{"formula": "BiAu₃S₃", "sg": "#161", "xc": "DFT-HSE06", "computed minimum direct band gap [eV]": 1.96}
{"formula": "NiZr₂S₄", "sg": "#8", "xc": "DD-r2SCANH with spin-orbit coupling", "minimum direct energy gap less the fundamental gap with the dielectric-dependent hybrid DD-r²SCANH [eV]": 0.00}
{"formula": "CuVCl₄", "sg": "#82", "xc": "DFT-PBE", "density ρ [g cm⁻³]": 2.42, "energy relative to the most stable decomposition products [meV per atom]": 48, "cohesive energy Ec [eV/atom]": 3.41}
{"formula": "KUTaO₆", "sg": "#67", "xc": "DFT-r2SCAN", "volume [Å3/atom]": 21}